Simulation summary

crystal, symmetry, case, functional, result
rhombohedral ordered Sn0.6Ge0.1Si0.3, "R3m, rhombohedral", -, PET-OMAD-S (machine-learned potential), energy of formation 0.13 eV/atom
A15 V3Au, Pm-3n, +1.6% biaxial strain in the (110) plane, DFT-HSE06, lowest optical phonon at the zone centre (negative if imaginary) 98.51 cm⁻¹